First-principles data

According to r²SCAN, an O atom (neighbours Zn at 1.98 Å (which has 4 O), Zn at 2.04 Å (3 O), In at 2.13 Å (4 O), In at 2.28 Å (5 O); 3.39 Å from the defect) at an O vacancy (charge +1; the missing O was bonded to 1 Ga and 2 Zn; nearest metals Ga at 1.6 Å, Zn at 1.9 Å, Ga at 3.0 Å, Zn at 3.2 Å and Ga at 3.7 Å) in low-density amorphous InGaZnO₄ (5.53 g/cm³) (remark: a learned potential made the glass; this form is never the stable one in HSE06) has an atomic s spin population ρ_s in the PAW sphere of 0.006 electrons and a p-electron spin moment of the atom within its PAW sphere of 0.052 electrons.